DFT results

## gaseous MgC12H20N2 in the saturated vapor over solid Mg2(C8H11N2)2(tBu)2 (C8H11N2 has SMILES CC(C)N=Cc1ccc[n-]1), molecular crystal, space group P-1, Z = 1 in the primitive cell
rev-vdW-DF2 results
remark: this method missed its lab check on differences between like compounds; melting and decomposition are ignored; this method overstates metal-organics' vapor pressures, on average over tenfold; this functional's sublimation energies depend on the pseudopotentials
mole fraction x at the 1 Torr vapor-pressure temperature: 0.91